Computed values

Calculations on ordered In<sub>0.5</sub>Ga<sub>0.5</sub>Sb (space group P3m1, No. 156) (at 3 gigapascals) with PBEsol yield an a of 4.363 Å, a unit-cell parameter c of 7.233 Å, a D<sub>calc</sub> of 5.960 g/cc, a nearest-neighbor distance averaged over all atoms of 2.648 Å, a minimum first-shell distance around Sb of 2.609 Å and a first-shell Sb bond distance (max.) of 2.768 Å.
With PBE, we obtain for ordered Si<sub>0.5</sub>Ge<sub>0.5</sub> (space group R-3m, No. 166) a volume per atom of 22.0 Å³ per atom.
Experiment gives FeSb (P63/mmc) a formation enthalpy of -10 kJ/mol (298 K). With PBEsol, we obtain for iron monoantimonide (space group P6<sub>3</sub>/mmc, No. 194) (ferromagnetic) a formation energy of -0.01 eV/atom.
Calculations on a 2D form of ordered Hf<sub>0.5</sub>Zr<sub>0.5</sub>Se<sub>5</sub> (strained +0.5% along both in-plane axes) with PET-MAD-S 1.6 (machine-learned potential) yield an E<sub>strained</sub> − E<sub>unstrained</sub> of 0.379 meV/atom and an average in-plane stress (tensile positive) of 0.311 N/m.
Calculations on AgCl<sub>2</sub>Li (space group R-3m, No. 166) (under uniaxial strain of -1% in the [0001] direction) with PET-MAD-S 1.6 (machine-learned potential) yield an E<sub>strained</sub> − E<sub>unstrained</sub> of 0.233 meV/atom and a σ<sub>uniaxial</sub> (tensile > 0) of -0.395 GPa.
Calculations on a 2D form of cupric oxide with PBEsol yield a D(E) averaged from about 0.4 eV below to about 0.4 eV above E<sub>F</sub> of 0.455 states/eV per atom and a highest zone-center phonon frequency of the computed cell of 607.6 cm-1.
With SevenNet-l3i5 (machine-learned potential), we obtain for CrO<sub>4</sub>Se (space group C2/c, No. 15) a bulk modulus B<sub>0</sub> of 14 GPa.
Calculations on ordered Zr<sub>0.5</sub>Ti<sub>0.5</sub>GeSi (space group C2, No. 5) with MACE-MPA-0 (machine-learned potential) yield a volume per atom of 16.2 Å³ per atom.
With PBE, we obtain for ordered Mg<sub>0.5</sub>Zn<sub>0.5</sub>O (space group R-3m, No. 166) (ordering with R-3m symmetry, 25% of pairs unlike) a volume per atom of 9.9 Å³ per atom.
With PBEsol, we obtain for GaN<sub>6</sub>Sc<sub>5</sub> (space group C2/m, No. 12) a D<sub>calc</sub> of 4.811 g/cc, a nearest-neighbor distance averaged over all atoms of 2.195 Å, an a of 16.19 Å, a b lattice parameter of 3.133 Å, a unit-cell parameter c of 5.446 Å and a conventional unit-cell parameter β of 108.9 deg.
With PBEsol, we obtain for In2GaAlSb4 (space group P-4m2) (+2.4% biaxial strain in the (001) plane) an E<sub>strained</sub> − E<sub>unstrained</sub> of 7.038 meV/atom and a mean in-plane stress σ<sub>∥</sub> (positive = tensile) of 1.422 GPa.
With PBEsol, we obtain for ordered Sn<sub>0.25</sub>Ge<sub>0.625</sub>Si<sub>0.125</sub> (space group P3m1, No. 156) (shear strain of +3.38% between the [11-20] and [1-100] directions) a calculated bandgap energy of 0.00 eV.
With PET-OMat-S (machine-learned potential), we obtain for CoNiSi4 (space group R-3m) (-2% biaxial strain in the (0001) plane) a volume per atom of 12.7 Å³ per atom.
Calculations on ZnMn5Ir2 (space group Amm2) (on the lattice of MgMn5Ir2) with LAK yield a total magnetic moment per atom of 2.49 μB per atom.
Calculations on Ag<sub>3</sub>Ca (space group I4/mmm, No. 139) with PBE (remark: doubtful: it includes the strain energy of another functional's geometry) yield a formation energy of -0.20 eV/atom.
With MACE-MPA-0 (machine-learned potential), we obtain for ordered Ba<sub>0.5</sub>Sr<sub>0.5</sub>NbO<sub>3</sub> (space group P4/mmm, No. 123) an arithmetic mean of the Voigt and Reuss shear moduli of 72.53 GPa, a Young's modulus (Voigt–Reuss–Hill average) of 189.4 GPa, an elastic tensor component C<sub>11</sub> of 310.0 GPa, an elastic tensor component C<sub>12</sub> of 90.98 GPa, an elastic tensor component C<sub>13</sub> of 88.87 GPa and an elastic tensor component C<sub>33</sub> of 307.7 GPa.